{"formula": "ferroelectric orthorhombic HfO2", "case": "yttrium-fluorine pair (Y_Hf–F_O), charge +1, spin 1/2, on the O site with 3 Hf at a mean 2.10 Å, about C1 symmetry, nucleus: Hf with 7 O at 2.09 to 2.23 Å, 2.12 Å from the atom with the most spin", "xc": "PBEsol on HSE06 geometries", "remark": "the electron may be partly the host's own; the isotropic part lacks core polarization", "isotropic ¹⁷⁷Hf hyperfine coupling a [MHz]": -13.6, "axial ¹⁷⁷Hf hyperfine coupling b (A∥ = a + 2b) [MHz]": -0.40}